When MoO2Cl2 on clean amorphous InGaZnO4 (molecular adsorption, coverage 0.86 nm⁻²) is calculated with r2SCAN+rVV10 (remark: partly dissociated, with a bond stretched by over 18%; one small patch, and a learned potential made the glass; at best metastable, as a reacted form is lower in r2SCAN+rVV10), the shortest Cl_ads–In_surf bond distance is 2.54 Å, the shortest Mo_ads–O_surf bond distance is 1.93 Å, the shortest Cl_ads–Zn_surf bond distance is 2.34 Å, the shortest O_ads–Ga_surf bond distance is 2.21 Å, the largest-magnitude change in Mo-Cl bond length on adsorption (signed) is 0.409 Å and the largest-magnitude change in Mo-O bond length on adsorption (signed) is 0.051 Å.